DFT results

PBEsol run on TlInPd2F6 (Fm-3m) finished: bulk modulus B0 = 84 GPa